hybrid DFT (HSE06) run on cubic InAl₃P₄ (P4̄3m), titanium interstitial defect (Tiᵢ), ordered alloy (remark: a lower state may be missing; a charge may not be stable; a further charge may be stable; this method missed its lab check) finished: highest stable charge state = 4 e